Calculated properties

Formula & Space group & Case & Method & Remark & Result \\
\hline
O monovacancy next to 2 La substituted for 2 Hf near the interface of amorphous In2O3 capped with amorphous HfO2 & - & depth in a-HfO2 = 5.4 Å, relative to interface 1 & HSE06 & one site in one model; shallow levels aren't counted & q(EF = E_VBM), a-In2O3 2 e; stable charge q with the Fermi energy at the amorphous In2O3 conduction-band edge 0.00 e \\
wurtzite CdS & - & Cu(Cd), at the chemical-potential limit giving the lowest formation energy, Δμ(Cu) = -0.49 eV, Δμ(Cd) = -1.5 eV (elemental references) & r2SCAN+rVV10 with HSE06 band edges + a polaron self-interaction correction & not checked against measurements & defect formation energy ΔHD,q (q = 0, EF = EV) 0.50 eV; defect formation energy with EF halfway between the VBM and CBM 0.50 eV \\
amorphous indium gallium oxide with an atomic In:Ga ratio of 3:1 & - & 19 non-hydroxyl O atoms (those within 4 Å of the defect) at an O vacancy holding two H (charge +2; as one H on metal and a hydroxyl; the missing O was bonded to 1 In and 2 Ga; nearest metals In at 1.8 Å, Ga at 1.8 Å, Ga at 2.7 Å, Ga at 2.9 Å and Ga at 3.5 Å) & r2SCAN & not checked against measurements; a learned potential made the glass; without the cell's charged background, about 0.2 eV higher per unit of positive charge & mean O 1s ΔBE (initial state, same atoms, defective minus defect-free) 0.08 eV \\
clean CoSi2(111) surface with Si–Co–Si trilayer termination & - & surface Co atom (bonded to 7 Si, and to C of the adsorbate; 0.3 Å below the adsorbate-free surface's top heavy atom) beside reacted W(CO)6 (split into C5O5W (on Co and Si) and CO (on Co)), surface concentration Γ = 0.91 nm⁻² & RPBE ΔSCF on r2SCAN+rVV10 geometries & its lab check passed, but had no case like this; other products may be lower & Co 2p3/2 binding energy shift relative to the substrate peak 0.50 eV \\
reaction Mo(N(CH3)2)4* → Mo(N(CH3)2)3* + N(CH3)2* on Mo(110) precovered with 3.4 C2H5 per nm² & - & in-plane cell area 1.75 nm² & rev-vdW-DF2 & this method missed its lab check on clean surfaces' barriers & activation energy from the adsorbed reactant 0.49 eV; energy of the activated complex relative to the reactant in the gas phase -1.86 eV; transition-state energy relative to that on the clean surface, both referenced to the gas phase 2.10 eV \\
rutile TiO2 & - & Hf(Ti), charge 0, atom: Ti with 6 O at 1.92 to 2.01 Å, 3.0 Å from the defect & HSE06 ΔSCF on r2SCAN geometries & such values missed their lab check, which had only other elements & Ti 2p core-level shift (CLS) referenced to the ideal bulk crystal -0.07 eV \\
dangling bond of C3≡Si• type near the SiO2 interface with both polar faces of 4H-SiC (model 2) & - & depth 0.8 Å in the 4H-SiC, SiO2 on Si-face (0001), interface 1 & TASK & one site in one model; the same calculation in HSE06 failed its lab check & effective correlation energy U for defect charge q = 0 1.29 eV \\
amorphous InGaZnO4 of low density (4.75 g/cm³) & - & In atom (neighbours O at 2.06, 2.12 and 2.12 Å; nearest metal Zn at 3.10 Å; 1.82 Å from the defect) with the most spin in its sphere at an O vacancy (charge +1; the missing O was bonded to 1 In, 1 Ga and 1 Zn; nearest metals In at 1.8 Å, Zn at 2.0 Å, Ga at 2.8 Å, In at 3.6 Å and Zn at 4.0 Å) & HSE06 on r2SCAN geometries & a learned potential made the glass; this form is never the stable one in HSE06 & s contribution to the local spin moment in the PAW sphere 0.153 electrons; p-electron spin moment of the atom within its PAW sphere 0.105 electrons; local d spin magnetization in the PAW sphere 0.005 electrons \\
amorphous gallium zinc oxide with an atomic Ga:Zn ratio of 1:1 & - & O atom (bonded to 1 Ga and 2 Zn; 3.72 Å from the defect) at interstitial H (charge -1; as a hydroxyl; nearest metals Ga at 2.4 Å, Zn at 2.4 Å, Zn at 2.7 Å, Zn at 3.1 Å and Zn at 3.2 Å) & LAK on r2SCAN geometries & such values missed their lab check; a learned potential made the glass; metals trap two of the electrons, and in HSE06 such forms are almost never as stable as charge +1; includes a lasting rearrangement of the glass & ¹⁷O QCC (C_Q) 4.54 MHz \\
Si & - & Ir(Si), lowest-energy configuration for each charge state & r2SCAN & the spin is unsure & relaxation volume in charge state -1 with the Fermi level at the valence band maximum -3.8 Å^3; relaxation volume ΔV_rel of the -1 charge state, Fermi energy at the conduction band edge -1.0 Å^3; minimum dE_f/dε over defect orientations for biaxial tensile strain in the (001) plane, q = -1, EF at the VBM -48 meV/%; largest (most positive) strain derivative of the formation energy among defect orientations, (001) biaxial tension, charge state -1, Fermi level at the valence band maximum 68 meV/%; rate of change of the formation energy with uniaxial-stress tensile strain along [110], q = -1, Fermi energy at the valence band edge, lowest value over orientations -104 meV/%; strain coefficient of the formation energy (tension positive) for uniaxial loading along [110] with free lateral relaxation, most positive over orientations, charge -1, Fermi level at EV 59 meV/% \\
BN & F-43m & Fe on B's site, charge +1 & HSE06 (partly with r2SCAN force constants) + T-matrix & not checked against measurements; the defect's scattering is probably a little low; a weak resonance can come from the cell's size; from a small supercell, whose images affect the defect strongly & frequency of resonant phonon scattering 8.0 THz \\
rock-salt YP & - & structure optimized with r2SCAN & LAK + Boltzmann transport with a constant relaxation time & the same calculation in r2SCAN missed its lab check on Hall coefficients for a constant mean free path; its Fermi surface is small, so slight doping could change this greatly & low-field ordinary Hall constant at 295 K (positive if hole-like) -57.6 ×10⁻¹⁰ m³/C \\
amorphous phase of SiO2 & - & one HF molecule, at rest in the lowest-energy site of one cell, centered 2.58 Å from the nearest atom of the pristine glass, shortest contact H–O 1.67 Å & r2SCAN+rVV10 & a learned potential made the glass & net molecular charge (Bader) -0.04 e; molecular bond length d 0.950 Å; maximum host-atom displacement 0.08 Å; energy cost of deforming the glass 0.05 eV \\
the 180° domain wall on (11-20) in wurtzite Zn0.917Ca0.083O & - & the armchair inversion boundary, one random arrangement of 240 sites & r2SCAN+rVV10 & not checked against measurements & areal energy density of the domain wall 188 mJ/m²; mean areal energy barrier for flat-wall motion over one step 114 mJ/m² \\
polar orthorhombic (Pca21) ZrO2 with Y on 6.25% of the cation sites and compensating vacancies on 1.56% of the O sites & - & (111) film at -1% biaxial strain, one quasi-random Zr30Y2O63 cell, uniform polarization reversal with the polar and spacer layers swapping roles & LDA & the same calculation in r2SCAN+rVV10 missed its lab check; real films switch at far lower fields & ideal coercive field from the steepest point of the switching energy profile, forward 9.2 MV/cm; ideal coercive field from the steepest point of the switching energy profile, backward 7.2 MV/cm \\
orthorhombic La3Tl5 intermetallic & Cmcm, #63 & after r2SCAN structural relaxation, unit cell with b < a < c & r2SCAN & - & ballistic-limit conductance per cross-sectional area, current crossing the (001) plane 0.232 ×10¹⁵ S/m²; ballistic-limit conductance per cross-sectional area, current crossing the (100) plane 0.245 ×10¹⁵ S/m²; ballistic-limit conductance per cross-sectional area, current crossing the (010) plane 0.211 ×10¹⁵ S/m²; ballistic-limit conductance per cross-sectional area, current crossing the (110) plane 0.226 ×10¹⁵ S/m²; ballistic-limit conductance per cross-sectional area, current crossing the (101) plane 0.236 ×10¹⁵ S/m²; ballistic-limit conductance per cross-sectional area, current crossing the (011) plane 0.235 ×10¹⁵ S/m² \\
amorphous indium gallium oxide with an atomic In:Ga ratio of 1:5 & - & O atom (bonded to 1 In and 2 Ga; 2.78 Å from the defect) at interstitial H (charge +1; as a hydroxyl; nearest metals In at 2.4 Å, Ga at 2.5 Å, In at 2.6 Å, Ga at 3.0 Å and Ga at 3.4 Å) & HSE06 on r2SCAN geometries & such values missed their lab check; a learned potential made the glass & ¹⁷O QCC (C_Q) 4.82 MHz \\
the gas-phase dissociation MoH(CO)4 → MoH(CO)3 + CO & - & - & CCSD(T)//ωB97X-D3(BJ) & not checked against measurements & D_0 1.51 eV \\
beta-Si3N4 & - & Ge(Si), chemical potentials referenced to the elemental phases & HSE06 & not checked against measurements & defect formation energy with EF halfway between the VBM and CBM 2.60 eV; most stable charge state with the Fermi level at midgap 0.00 e; defect formation energy ΔHD,q (q = 0, EF = EV) 2.60 eV; defect formation energy ΔHD,q (q = -2, EF = EV) 12.08 eV \\
B_Al defect 4.1 Å beneath the Al/Co-terminated (110) surface of CoAl & - & - & rev-vdW-DF2 & - & B z-coordinate relative to the top atoms of the clean slab (positive towards vacuum) -4.13 Å; off-site relaxation distance of boron 0.01 Å; closest boron–cobalt contact distance 2.22 Å; atoms-in-molecules (AIM) charge of boron -0.26 e; maximum host-atom displacement 0.22 Å \\
gaseous Rh(C2H4)(CO) & - & name: carbonyl(ethylene)rhodium & binary-encounter-Bethe (BEB) theory on Hartree-Fock orbitals with an ωB97M-V threshold & not checked against measurements; Hartree-Fock's electronic state may differ from DFT's & electron-impact ionization rate constant (Maxwellian EEDF, Te = 2 eV) 5e-16 m³/s; electron-impact ionization rate constant (Maxwellian EEDF, Te = 3 eV) 3.4e-15 m³/s; electron-impact ionization rate constant (Maxwellian EEDF, Te = 5 eV) 1.9e-14 m³/s; electron-impact ionization rate constant (Maxwellian EEDF, Te = 10 eV) 9.4e-14 m³/s \\
gas-phase reaction RuO4 + cyclo[NHSiH2NHSiH2] → RuO3(cyclo[NSiH2NHSiH2])(OH) & - & second reactant: a molecular model of a silazane ring of two Si; surface modeled: silicon nitride & PW6B95-D3(BJ)//ωB97X-D3(BJ) & not checked against measurements; a structure keeps a stray imaginary mode; a species has a lower, rearranged form & heat of reaction ΔH at 298 K 92.2 kJ/mol \\
C2H2 on Zn-precovered Rh(111) (15.9 Zn/nm²) & - & in-plane cell area 1.01 nm² & rev-vdW-DF2 & this method missed its lab check on clean surfaces & adsorption energy, with more negative values meaning stronger binding -0.64 eV; weakening of adsorption relative to the clean surface (positive if weaker) 2.22 eV \\
cubic titanium nitride (TiN) & Fm-3m, #225 & type-B close-packed step edge with a triangular microfacet on the N-terminated (111) face, stepped (331) surface, terraces 6.0 Å across, non-reconstructed one-layer step, edge termination of second-lowest PBEsol formation energy with chemical potentials halfway between their limits, most undercoordinated atom N (2 neighbors), N-enriched by 0.33 atoms per repeat length compared with bulk and terraces & RPBE on rescaled PBEsol geometries & such dipoles came out smaller than the few measured ones & dipole moment per step-edge period μ_step (positive for a work function decrease) -0.236 D \\